First-principles data

We ran MACE-MPA-0 (machine-learned potential) on rhombohedral Co3IrSi4 (space group R3) and found that its enthalpy of formation is -0.6 eV/atom. We ran MACE-MPA-0+D3(BJ) (machine-learned potential) on BaAl2HfO6 (space group I-42m) and found that its enthalpy of formation is -3.1 eV/atom. When tetragonal K2HCl (space group P4/mbm) is calculated with PET-OMAD-S (machine-learned potential), the enthalpy of formation is -1.0 eV/atom. We ran PBE on tetragonal TiHfCN (space group P4/mmm) and found that its enthalpy of formation is -1.4 eV/atom.